wurtzite GaN (space group P63mc), Zn on Ga's site next to interstitial F, charge -1, spin 1/2, about Cs symmetry, nucleus: Ga with 4 N at 1.95 to 1.96 Å, 2.68 Å from the atom with the most spin / DD-PBE0 on HSE06 geometries (remark: the isotropic part lacks core polarization) / gallium-69 contact hyperfine constant -24.8 MHz / b(⁶⁹Ga) (axial hf term, A∥ = a + 2b) 0.77 MHz
beta-gallium(III) oxide, Ge$_\text{Ga}$-Ti$_\text{Ga}$ complex, charge +1, spin 1/2, on the Ga site with 4 O at a mean 1.84 Å and the Ga site with 6 O at a mean 2.00 Å, about C1 symmetry, nucleus: Ga with 4 O at 1.83 to 1.87 Å, 3.45 Å from the atom with the most spin / r2SCAN on HSE06 geometries (remark: rough, as it's sensitive to the k-mesh; the isotropic part lacks core polarization; in a test radical the isotropic part was over 25% off the all-electron value) / gallium-69 contact hyperfine constant 18.4 MHz / b(⁶⁹Ga) (axial hf term, A∥ = a + 2b) 0.73 MHz